First-principles data

With GGA-PBE, we obtain for Sc3InGaN5 in Cm (remark: doubtful: the cell and its end members may not have kept one structure) an energy of mixing from Sc3In2N5 and Sc3Ga2N5 in the C2/m structure of 11.77 meV/atom.